Compound; Space group; Functional; Shear modulus [GPa]; E-modulus [GPa]; Poisson's ratio σ; Density [g/cc]; Bulk modulus under hydrostatic loading [GPa]; Universal anisotropy
Zr₄C₃; C2/m; r²SCAN; 126; 304; 0.21; 6.33; 174; 0.02
Y₄SbPTe₂; P2/m; r2SCAN+rVV10; 43.8; 109; 0.24; 5.75; 71.1; 1.0
Ir₂TaTiCa; I4̄m2; r²SCAN; 47.5; 129; 0.36; 10.9; 153; 0.31
FeB-type PtY; -; r²SCAN; 34.9; 94.7; 0.36; 10.7; 109; 0.55
MoEuO₄; I4₁/a; r²SCAN; 39.2; 101; 0.29; 6.22; 79.4; 0.62
KPO₂F₂; Pnma; r²SCAN; 6.7; 18.0; 0.35; 2.51; 17.2; 2.2
TiLa₂CaO₆; R3̄; r²SCAN; 50.4; 134; 0.33; 5.64; 130; 2.3
Sc₄AsTe₃; Cmmm; r²SCAN; 41.4; 104; 0.26; 5.44; 70.7; 0.73